Computed values

Calculations on Cd4S2SeTe (No. 99) with rev-vdW-DF2 yield a volume of 24.3 Å³/atom. With DFT (PBEsol), we obtain for O13Pb4Sb2Zr2 (No. 44) a volume of 14.5 Å³/atom. With DFT (PBE), we obtain for BiNbO6Sr2 (No. 123) a volume of 15.6 Å³/atom. With DFT-LDA, we obtain for WTaSi4 (Pmma) a volume of 14.0 Å³/atom.